{"compound": "tetragonal BiAlO4", "space_group": "I41md", "method": "G0W0 with spin-orbit coupling", "calculated band gap [eV]": 1.73}
{"compound": "triclinic Bi6FeNb3O18", "space_group": "P1", "method": "DFT-HSE06", "calculated band gap [eV]": 3.62}
{"compound": "Cs5Ag5ZnAs4", "space_group": "P21/m", "method": "DFT-HSE06", "calculated band gap [eV]": 2.05}
{"compound": "tetragonal Cu5MgCo12O24", "space_group": "I-4m2", "method": "r2SCAN+U", "calculated band gap [eV]": 1.24}
{"compound": "hexagonal Na2WO4 (sodium tungstate)", "space_group": "P63/mmc", "method": "r2SCANh", "calculated band gap [eV]": 6.30}
{"compound": "ZrTa2O7", "space_group": "C2/c", "method": "DFT-r2SCAN", "calculated band gap [eV]": 3.82}
{"compound": "monoclinic Mn(SO4)F", "space_group": "C2/c", "method": "r2SCAN+U", "calculated band gap [eV]": 0.24}
{"compound": "TlMg2OsO6", "space_group": "R3", "method": "DFT-HSE06", "calculated band gap [eV]": 1.95}